Calculated properties

r²SCAN+rVV10 run on bare (10-10) face of GaN, surface Ga atom (bonded to 3 N, and to O of the adsorbate; 0.1 Å above the adsorbate-free surface's top heavy atom) beside reacted H2O (split into OH (on Ga) and H (on N)), adsorbed at an areal density of 1.01/nm² (remark: other products may be lower) finished: interatomic distance between bonded Ga and N atoms = 1.95 Å, r(Ga_surf–O_ads) = 1.80 Å